Compound	Space group	Theory	ΔHf [eV per atom]
FeN₂H₆PO₄	P2₁/c	r2SCAN+U	-1.2